Computed values

We ran HSE06 on AsSc$_2$Te [No. 160] and found that its calculated band gap is 0.00 eV.